DFT results

At the r2SCAN meta-GGA level, hexagonal W<sub>2</sub>Fe<sub>3</sub>Si (P6<sub>3</sub>/mmc) shows a nearest neighbours (Fe–Fe) of 2.32 Å, a nearest neighbours (Fe–Si) of 2.40 Å and a nearest neighbours (W–Si) of 2.78 Å.